Calculated properties

Rh₂FeSn (I4/mmm); r2SCAN; crystal density: 10.56 g/cm^3; energy relative to competing phases: -20 meV atom⁻¹; cohesive energy E_c: 5.06 eV atom⁻¹; DOS at E_F: 0.26 per eV per atom
Hf₂₄MnGe₁₅ (Imm2); r2SCAN; crystal density: 12.00 g/cm^3; energy relative to competing phases: 33 meV atom⁻¹; cohesive energy E_c: 6.06 eV atom⁻¹; DOS at E_F: 0.61 per eV per atom
Y₂₄Cu₇VO₄₈ (P1); r2SCAN+U; crystal density: 5.46 g/cm^3; energy relative to competing phases: 71 meV atom⁻¹
La₃PbC (Pm-3m); r2SCAN+rVV10; crystal density: 7.44 g/cm^3; energy relative to competing phases: -29 meV atom⁻¹; cohesive energy E_c: 5.28 eV atom⁻¹; DOS at E_F: 0.49 per eV per atom
Al₂Si₂O₇ (C2/c); r2SCAN; crystal density: 3.19 g/cm^3; energy relative to competing phases: 8 meV atom⁻¹; cohesive energy E_c: 6.44 eV atom⁻¹; vs experiment: Al2Si2O7 (metakaolinite): density = 2.6 g/cm³ (298 K)
AgInW₂O₈ (silver indium tungstate) (P2/c); r2SCAN+rVV10; crystal density: 8.00 g/cm^3; energy relative to competing phases: -27 meV atom⁻¹; cohesive energy E_c: 5.78 eV atom⁻¹
Ba₃Sn₂P₄ (P2₁/c); r2SCAN; crystal density: 4.55 g/cm^3; energy relative to competing phases: -39 meV atom⁻¹; cohesive energy E_c: 3.86 eV atom⁻¹
SrMg₁₆Al₁₂ (I-43m); r2SCAN; crystal density: 2.27 g/cm^3; energy relative to competing phases: 19 meV atom⁻¹; cohesive energy E_c: 2.53 eV atom⁻¹; DOS at E_F: 0.34 per eV per atom